Computed values

hexagonal C2N2Nb3Ta (#187), neutral O at an interstitial site, 32-atom supercell / HSE06 hybrid DFT / near-Fermi-level density of states (DOS, window half-width ≈ 0.4 eV): 0.260 states/eV per atom
beta-SiZr, Mn-for-Si substitution, 1 of 12 replaced / DFT (PBEsol) / near-Fermi-level density of states (DOS, window half-width ≈ 0.4 eV): 0.473 states/eV per atom / spin polarisation in the vicinity of the Fermi level: -0.07 % / net μ_spin per cell: 1.124 μB / maximum atom-resolved spin moment: 1.221 μB
Ca2AgGa3Al4 (P-4m2) / HSE06 hybrid DFT / near-Fermi-level density of states (DOS, window half-width ≈ 0.4 eV): 0.225 states/eV per atom
Hf2Se10Ti2V, 2D sheet / DFT-LDA / near-Fermi-level density of states (DOS, window half-width ≈ 0.4 eV): 0.408 states/eV per atom / spin polarisation in the vicinity of the Fermi level: 17.11 % / maximum atom-resolved spin moment: 0.643 μB
Sc3Hf2Sb3 (P63/mcm), Ge substituting for Sb, 1 in 12 / DFT (PBEsol) / near-Fermi-level density of states (DOS, window half-width ≈ 0.4 eV): 0.652 states/eV per atom
cubic P3Ti4 (#220), S-for-P substitution, 1 of 12 replaced / r2SCAN meta-GGA / near-Fermi-level density of states (DOS, window half-width ≈ 0.4 eV): 0.690 states/eV per atom
Ti5C3P2 (R-3m), Si substituting for C (site 1 of 2), 1 in 12 / DFT-LDA / near-Fermi-level density of states (DOS, window half-width ≈ 0.4 eV): 0.428 states/eV per atom
Ti5SiCN3 (Imm2) / BEEF-vdW / near-Fermi-level density of states (DOS, window half-width ≈ 0.4 eV): 0.460 states/eV per atom
tetragonal GeMn3 (#139), Fe-for-Mn substitution (site 1 of 2), 1 of 24 replaced / DFT (PBEsol) / near-Fermi-level density of states (DOS, window half-width ≈ 0.4 eV): 0.749 states/eV per atom / spin polarisation in the vicinity of the Fermi level: -24.11 % / net μ_spin per cell: 6.888 μB / maximum atom-resolved spin moment: 2.670 μB
Ca2MgZnBi4 (I-4m2), neutral O interstitial, 32-atom cell / r2SCAN meta-GGA / near-Fermi-level density of states (DOS, window half-width ≈ 0.4 eV): 0.170 states/eV per atom
trigonal S6SnTi2 (#162), Bi-for-Ti substitution, 1 of 6 replaced / rev-vdW-DF2 / near-Fermi-level density of states (DOS, window half-width ≈ 0.4 eV): 0.342 states/eV per atom
orthorhombic AlCu4Ge3Sr2 (#21), Ni-for-Cu substitution (site 3 of 3), 1 of 12 replaced / r2SCAN meta-GGA / near-Fermi-level density of states (DOS, window half-width ≈ 0.4 eV): 0.406 states/eV per atom